I substituting for Te in Te (space group Pm-3m) (1 in 64) was studied in PET-OMAD-S (machine-learned potential), where its ΔE_sub equals -0.2 eV.
Within HSE06 hybrid DFT, Ge substituting for Si (9-fold site) in Nb5Si3 (space group Fmmm) (1 in 12) is found to have a ΔE_sub of 0.6 eV.
Within r2SCAN meta-GGA, Ni substituting for Fe in FePt2Sn4 (space group P-1) (1 in 4) is found to have a ΔE_sub of -0.6 eV.
The point defect Ag_Zn in Rh4NiZnIn2 (space group No. 123) (1 of 4 replaced) was studied in r2SCAN meta-GGA, where its ΔE_sub equals 1.4 eV.
The point defect Mg_Si in Pt2Si (space group No. 139) (1 of 8 replaced) was studied in WC (remark: doubtful: it includes the strain energy of another functional's geometry), where its ΔE_sub equals 0.9 eV.
Within GGA-PBEsol, the point defect Mg_Sn in Mn3GeSn2 (space group No. 191) (1 of 12 replaced) is found to have a ΔE_sub of 0.9 eV.
The point defect Ge_Ga (next to 1 As and 3 P) in ordered In0.25Ga0.75P0.75As0.25 (space group No. 38) (1 of 12 replaced) was studied in SevenNet-l3i5 (machine-learned potential), where its ΔE_sub equals 0.8 eV.
Al substituting for Zn (next to 1 Se and 3 Te) in MgZn3Se2Te2 (space group P3m1) (1 in 12) was studied in DFT-LDA (remark: doubtful: it includes the strain energy of another functional's geometry), where its ΔE_sub equals 0.8 eV.
The point defect Sb_Sn in SnGe5SeTe5 (space group No. 1) (1 of 4 replaced) was studied in TM (remark: doubtful: it includes the strain energy of another functional's geometry), where its ΔE_sub equals 1.0 eV.
Se substituting for S (site 2 of 10) in AgZn3InS5 (space group P1) (1 in 20) was studied in HSE06 hybrid DFT, where its ΔE_sub equals 0.2 eV.
The point defect B_N in Hf5Zr2N2 (space group No. 12) (1 of 8 replaced) was studied in GGA-PBEsol (remark: doubtful: two programs disagree under PBEsol), where its ΔE_sub equals 3.3 eV.
The point defect Be_Ga (site 2 of 3) in InGa6As7 (space group No. 44) (1 of 12 replaced) was studied in GGA-PBEsol, where its ΔE_sub equals 0.6 eV.
In substituting for Ti in NiAs-type TiSe (space group P63/mmc) (1 in 18) was studied in HSE06 hybrid DFT, where its ΔE_sub equals 3.3 eV.
The point defect Mn_Sn in ScSnO2 (space group No. 166) (1 of 7 replaced) was studied in r2SCAN meta-GGA (remark: doubtful), where its ΔE_sub equals -1.0 eV.
The point defect Zn_Ag (site 2 of 5) in SrLaAg10 (space group No. 47) (1 of 20 replaced) was studied in HSE06 hybrid DFT, where its ΔE_sub equals -0.1 eV.
Within HSE06 hybrid DFT, the point defect Gd_Nb (site 2 of 2) in triclinic BiNbO4 (1 of 4 replaced) is found to have a ΔE_sub of 1.9 eV.